Calculated properties

Task: estimate the result of a mean-field microkinetic model on optB88-vdW//rev-vdW-DF2 (worse than guessing on published processes) for thermal ALD of Cu onto Cu(111) with alternating Cu(P(CH3)3)(acac) and H2O pulses, precursor first (doses: 10 Pa for 2 s then 100 Pa for 10 s, with 5 s purges, acac: acetylacetonate) (remark: this model missed its lab check; the model has no sink for the precursor's carbon, so any that stays limits growth; saturation is unsure, as dense layers rebuild the surface; no growth of Cu, with solid C favoured; that may be false, as this functional puts deposition too far uphill; not yet steady; a gap in growth may be false, as a full layer can jam in the model).
Answer: net per-cycle Cu growth at 200 °C 0.067 atoms/nm²